Relaxed structures from a DFT study of the etch step (*Ge)3GeBr + HF(g) → (*Ge)2GeBrF + *GeH (HF breaking the Ge-Ge back bond) on Ge(111), with one H on each top Ge atom

They can include metastable forms and reference structures, such as a clean host or a free molecule. Learned potentials proposed many of the starting structures, and made any amorphous part.

A slab (BrFGe54H18), relaxed in r2SCAN+rVV10 with the first 27 atoms held:
74
Lattice="11.9997 0 0 -5.9999 10.3921 0 0 0 27.5" pbc="T T F"
H 0 0 6
H 4 0 6
H 8 0 6
H -2 3.464 6
H 2 3.464 6
H 6 3.464 6
H -4 6.928 6
H 0 6.928 6
H 4 6.928 6
Ge 0 0 7.541
Ge 4 0 7.541
Ge 8 0 7.541
Ge -2 3.464 7.541
Ge 2 3.464 7.541
Ge 6 3.464 7.541
Ge -4 6.928 7.541
Ge 0 6.928 7.541
Ge 4 6.928 7.541
Ge 0 2.309 8.358
Ge 4 2.309 8.358
Ge 8 2.309 8.358
Ge -2 5.773 8.358
Ge 2 5.773 8.358
Ge 6 5.773 8.358
Ge -4 9.237 8.358
Ge 0 9.237 8.358
Ge 4 9.237 8.358
Ge -0.001 2.307 10.796
Ge 4.002 2.303 10.788
Ge 8.006 2.306 10.796
Ge -1.998 5.772 10.795
Ge 1.998 5.772 10.794
Ge 6.006 5.771 10.794
Ge -3.993 9.238 10.793
Ge -0.003 9.238 10.793
Ge 4.002 9.241 10.797
Ge 2.003 1.155 11.608
Ge 6.004 1.155 11.607
Ge 10.004 1.152 11.631
Ge 0.002 4.615 11.615
Ge 4.003 4.613 11.596
Ge 8.005 4.615 11.615
Ge -1.996 8.079 11.616
Ge 2.002 8.082 11.608
Ge 6.005 8.082 11.607
Ge 2.006 1.153 14.044
Ge 6.003 1.152 14.042
Ge 4.006 4.582 14.036
Ge 10.005 1.146 14.078
Ge 0.002 4.613 14.056
Ge 8.008 4.612 14.056
Ge -1.995 8.082 14.056
Ge 1.972 8.102 14.054
Ge 6.037 8.101 14.053
Ge 4.006 6.923 14.723
Ge 4.006 0.001 14.832
Ge -1.993 3.458 14.849
Ge 2.001 3.457 14.84
Ge 6.013 3.456 14.84
Ge -3.986 6.917 14.846
Ge -0.002 6.917 14.847
Ge 0.017 0.009 14.858
Ge 7.994 0.01 14.857
H 0.065 0.001 16.391
H 4.01 0.005 16.373
H 7.95 0.003 16.39
H -1.991 3.469 16.388
H 2.018 3.454 16.379
H 6 3.451 16.379
H -3.986 6.923 16.386
H 0.003 6.923 16.386
Br 4.012 6.81 17.116
H 4.008 9.014 17.694
F 4.004 9.933 17.877

A slab (BrFGe54H18), relaxed in r2SCAN+rVV10 with the first 27 atoms held:
74
Lattice="11.9997 0 0 -5.9999 10.3921 0 0 0 27.5" pbc="T T F"
H 0 0 6
H 4 0 6
H 8 0 6
H -2 3.464 6
H 2 3.464 6
H 6 3.464 6
H -4 6.928 6
H 0 6.928 6
H 4 6.928 6
Ge 0 0 7.541
Ge 4 0 7.541
Ge 8 0 7.541
Ge -2 3.464 7.541
Ge 2 3.464 7.541
Ge 6 3.464 7.541
Ge -4 6.928 7.541
Ge 0 6.928 7.541
Ge 4 6.928 7.541
Ge 0 2.309 8.358
Ge 4 2.309 8.358
Ge 8 2.309 8.358
Ge -2 5.773 8.358
Ge 2 5.773 8.358
Ge 6 5.773 8.358
Ge -4 9.237 8.358
Ge 0 9.237 8.358
Ge 4 9.237 8.358
Ge 0.002 2.311 10.797
Ge 4.001 2.301 10.791
Ge 8.003 2.308 10.795
Ge -1.995 5.769 10.797
Ge 1.999 5.768 10.795
Ge 6.005 5.771 10.794
Ge -3.998 9.237 10.794
Ge -0.005 9.241 10.791
Ge 4.005 9.24 10.793
Ge 2.002 1.151 11.614
Ge 6.005 1.154 11.615
Ge 10.005 1.154 11.617
Ge 0.005 4.616 11.633
Ge 4.005 4.612 11.599
Ge 8.005 4.616 11.615
Ge -1.998 8.079 11.611
Ge 2.002 8.084 11.589
Ge 6.003 8.079 11.613
Ge 4.006 4.583 14.037
Ge 1.99 8.103 14.025
Ge 2.003 1.15 14.053
Ge 6.006 1.153 14.055
Ge 10.007 1.156 14.057
Ge 0.009 4.604 14.083
Ge 8.01 4.611 14.054
Ge -2.005 8.085 14.052
Ge 6.025 8.091 14.06
Ge 3.996 6.916 14.748
Ge 4.006 -0.001 14.837
Ge 8.009 0.004 14.841
Ge 6.013 3.46 14.843
Ge -3.99 6.914 14.848
Ge 0.008 6.934 14.812
Ge 0.005 0.003 14.851
Ge 2.014 3.449 14.858
Ge 10.002 3.458 14.859
H 0.013 0.001 16.39
H 2.054 3.434 16.392
H 9.985 3.446 16.395
H 6.004 3.458 16.382
H -3.981 6.92 16.387
H 0.027 7.015 16.361
H -1.992 10.386 16.377
H 2.006 10.374 16.38
Br 3.901 6.888 17.105
H 0.387 5.571 17.442
F 0.126 4.739 17.758

A slab (BrFGe54H18), relaxed in r2SCAN+rVV10 with the first 27 atoms held:
74
Lattice="11.9997 0 0 -5.9999 10.3921 0 0 0 27.5" pbc="T T F"
H 0 0 6
H 4 0 6
H 8 0 6
H -2 3.464 6
H 2 3.464 6
H 6 3.464 6
H -4 6.928 6
H 0 6.928 6
H 4 6.928 6
Ge 0 0 7.541
Ge 4 0 7.541
Ge 8 0 7.541
Ge -2 3.464 7.541
Ge 2 3.464 7.541
Ge 6 3.464 7.541
Ge -4 6.928 7.541
Ge 0 6.928 7.541
Ge 4 6.928 7.541
Ge 0 2.309 8.358
Ge 4 2.309 8.358
Ge 8 2.309 8.358
Ge -2 5.773 8.358
Ge 2 5.773 8.358
Ge 6 5.773 8.358
Ge -4 9.237 8.358
Ge 0 9.237 8.358
Ge 4 9.237 8.358
Ge 0.002 2.311 10.796
Ge 4.002 2.303 10.793
Ge 8.002 2.308 10.795
Ge -1.995 5.769 10.796
Ge 1.998 5.77 10.796
Ge 6.004 5.769 10.795
Ge -3.994 9.239 10.788
Ge -0.003 9.239 10.793
Ge 4 9.24 10.794
Ge 2.001 1.152 11.609
Ge 6.005 1.153 11.616
Ge 10.004 1.155 11.616
Ge 0.004 4.616 11.63
Ge 4.002 4.614 11.608
Ge 8.005 4.616 11.616
Ge -1.999 8.079 11.608
Ge 2 8.081 11.607
Ge 6.006 8.082 11.596
Ge 2.004 1.149 14.046
Ge -1.998 8.081 14.044
Ge 6.033 8.096 14.036
Ge 6.002 1.151 14.057
Ge 10.005 1.155 14.056
Ge 0.009 4.618 14.076
Ge 4.001 4.577 14.054
Ge 8.009 4.613 14.056
Ge 1.968 8.096 14.053
Ge 4.006 6.925 14.722
Ge 0.005 0.002 14.841
Ge 8.007 0.006 14.847
Ge -1.992 3.461 14.849
Ge 6.015 3.457 14.847
Ge -3.988 6.92 14.84
Ge -1.998 10.386 14.835
Ge 1.999 3.444 14.858
Ge -0.012 6.927 14.856
H 2.027 3.409 16.391
H 6.01 3.454 16.387
H 10 3.454 16.389
H -3.992 6.933 16.379
H -0.027 6.966 16.389
H -5.984 10.38 16.38
H -1.999 10.382 16.375
H 2.005 10.391 16.386
Br 4.101 6.977 17.113
H 2.193 5.879 17.691
F 1.398 5.42 17.881

A slab (BrFGe54H18), relaxed in r2SCAN+rVV10 with the first 27 atoms held:
74
Lattice="11.9997 0 0 -5.9999 10.3921 0 0 0 27.5" pbc="T T F"
H 0 0 6
H 4 0 6
H 8 0 6
H -2 3.464 6
H 2 3.464 6
H 6 3.464 6
H -4 6.928 6
H 0 6.928 6
H 4 6.928 6
Ge 0 0 7.541
Ge 4 0 7.541
Ge 8 0 7.541
Ge -2 3.464 7.541
Ge 2 3.464 7.541
Ge 6 3.464 7.541
Ge -4 6.928 7.541
Ge 0 6.928 7.541
Ge 4 6.928 7.541
Ge 0 2.309 8.358
Ge 4 2.309 8.358
Ge 8 2.309 8.358
Ge -2 5.773 8.358
Ge 2 5.773 8.358
Ge 6 5.773 8.358
Ge -4 9.237 8.358
Ge 0 9.237 8.358
Ge 4 9.237 8.358
Ge 3.999 2.232 10.738
Ge -0.004 2.322 10.793
Ge 8.008 2.321 10.793
Ge -1.998 5.785 10.794
Ge 2.011 5.77 10.796
Ge 5.992 5.766 10.796
Ge -4.028 9.213 10.814
Ge 0.029 9.216 10.813
Ge 4.002 9.249 10.816
Ge 4.001 4.523 11.471
Ge 1.991 1.147 11.581
Ge 6.013 1.149 11.58
Ge 10.003 1.169 11.635
Ge 0.003 4.634 11.612
Ge 8.004 4.633 11.613
Ge -1.997 8.094 11.617
Ge 2.042 8.067 11.695
Ge 5.962 8.064 11.697
Ge 4.008 4.54 13.86
H 4.012 6.09 13.917
Ge 2.032 1.249 14.002
Ge 5.977 1.246 14.001
Ge 10.003 1.198 14.081
Ge -0.001 4.671 14.053
Ge 8.012 4.671 14.054
Ge -1.994 8.141 14.057
Ge 1.956 8.181 14.178
Ge 6.058 8.184 14.18
Ge 4.005 0.072 14.812
Ge -1.993 3.511 14.846
Ge 2.021 3.547 14.806
Ge 5.994 3.542 14.805
Ge 0.068 0.138 14.857
Ge 7.942 0.134 14.854
Ge -3.958 6.963 14.889
Ge -0.027 6.965 14.888
Ge 4.007 7.541 15.413
H 2.107 3.533 16.339
H 5.909 3.528 16.338
F 4.004 6.001 16.285
H 4.008 0.086 16.353
H 0.161 0.227 16.385
H 7.851 0.226 16.382
H -1.991 3.518 16.386
H -3.908 6.927 16.426
H -0.072 6.927 16.426
Br 4.002 8.798 17.41

A slab (BrFGe54H18), relaxed in r2SCAN+rVV10 with the first 27 atoms held:
74
Lattice="11.9997 0 0 -5.9999 10.3921 0 0 0 27.5" pbc="T T F"
H 0 0 6
H 4 0 6
H 8 0 6
H -2 3.464 6
H 2 3.464 6
H 6 3.464 6
H -4 6.928 6
H 0 6.928 6
H 4 6.928 6
Ge 0 0 7.541
Ge 4 0 7.541
Ge 8 0 7.541
Ge -2 3.464 7.541
Ge 2 3.464 7.541
Ge 6 3.464 7.541
Ge -4 6.928 7.541
Ge 0 6.928 7.541
Ge 4 6.928 7.541
Ge 0 2.309 8.358
Ge 4 2.309 8.358
Ge 8 2.309 8.358
Ge -2 5.773 8.358
Ge 2 5.773 8.358
Ge 6 5.773 8.358
Ge -4 9.237 8.358
Ge 0 9.237 8.358
Ge 4 9.237 8.358
Ge -0.06 9.272 10.739
Ge 0.013 2.301 10.795
Ge 3.998 2.34 10.814
Ge 8.017 2.306 10.794
Ge -1.989 5.76 10.794
Ge 2.004 5.78 10.796
Ge 6.013 5.765 10.817
Ge -4.028 9.223 10.814
Ge 3.996 9.23 10.796
Ge 1.926 8.125 11.471
Ge 2.014 1.146 11.619
Ge 10.018 1.144 11.614
Ge 6.005 1.162 11.581
Ge 0.018 4.608 11.613
Ge 8.017 4.608 11.634
Ge -2.004 8.073 11.581
Ge 4.011 4.655 11.694
Ge 5.974 8.054 11.694
H 3.278 7.345 13.927
Ge 1.935 8.119 13.861
Ge 6.071 1.083 14.002
Ge -1.903 8.056 14.002
Ge 2.054 1.122 14.059
Ge 10.054 1.128 14.054
Ge 0.049 4.584 14.054
Ge 8.045 4.591 14.08
Ge 4.07 4.52 14.178
Ge 6.119 8.07 14.178
Ge -1.949 3.434 14.845
Ge 0.081 6.896 14.804
Ge 2.068 10.337 14.805
Ge -1.931 10.352 14.812
Ge 0.055 0.004 14.89
Ge 6.096 3.337 14.856
Ge 2.023 3.414 14.888
Ge -3.843 6.907 14.855
Ge 4.535 6.619 15.403
H 0.118 6.975 16.337
F 3.209 7.385 16.29
H 2.018 10.265 16.338
H 0.048 0.06 16.428
H 6.134 3.207 16.383
H -1.941 3.43 16.386
H 1.971 3.39 16.426
H -3.711 6.939 16.382
H -1.915 10.343 16.352
Br 5.631 5.986 17.395
